Formula	Case	Theory	Remark	Vertical level above valence band of 4H-SiC (charge +2 to +1) [eV]	Relaxation energy after the vertical transition (charge +2 to +1) [eV]	Vertical level above valence band of 4H-SiC (charge +1 to +2) [eV]	Relaxation energy after the vertical transition (charge +1 to +2) [eV]	Mass-weighted displacement ΔQ between the charge states (+2/+1) [amu^½ Å]
a Si vacancy near the interface of SiO2 on 4H-SiC(1-100)	3.7 Å into the 4H-SiC from interface 1, at a site bonded to 4 C	HSE06	one site in one model; the defect moves or rebonds away from this site; this method missed its lab check	1.57	0.37	0.81	0.38	0.9